Computed values

## CuHg2AlS4 (I-4)
PBEsol results
formation enthalpy: -0.50 eV per atom

## CaRhO6I (P312)
PBEsol results
atomic volume: 12.9 Å³ per atom

## MgZr3N (Pmmm), -1.2% biaxial strain in the (100) plane
HSE06 results
calculated electronic band gap: 0.00 eV

## ZrV4W (F-43m)
r²SCAN results
atomic volume: 15.2 Å³ per atom